Simulation summary

Task: estimate the PBE result for ZnNi₃TiSiO₈ in R3m (remark: doubtful: it includes the strain energy of another functional's geometry).
Answer: energy of mixing from Ni4TiSiO8 and Zn4TiSiO8 in the F-43m structure 0.030 meV/atom